First-principles data

* gaseous Cu(C13H25N2)(C8H18Si2) (C13H25N2 has SMILES CC(=CC(C)=NCC(C)C)[N-]CC(C)C, C8H18Si2 has SMILES C[Si](C)(C)C#C[Si](C)(C)C), from the crystal with space group P-1, 2 formula units per primitive cell: rev-vdW-DF2 lowest harmonic vibrational frequency 7 1/cm
* gaseous Sc(hfac)3, from the crystal with space group P-3, 6 formula units per primitive cell, hypothetical packing copied from the Mo analogue: rev-vdW-DF2 lowest harmonic vibrational frequency 6 1/cm
* gaseous MgNb2(C2H6O)2(OEt)12 (C2H6O has SMILES CCO), from the crystal with space group P-1, 1 formula unit per primitive cell, an ordered model of a disordered crystal: rev-vdW-DF2 lowest harmonic vibrational frequency 15 1/cm
* gaseous Mg(C2H12B2N)2(thf) (C2H12B2N has SMILES [BH3-][N+]([BH3-])(C)C), from the crystal with space group Cc, 2 formula units per primitive cell: rev-vdW-DF2 lowest harmonic vibrational frequency 35 1/cm